titanium orthosilicate (Ima2, #46)
functional: PBEsol
E_form: -2.94 eV atom⁻¹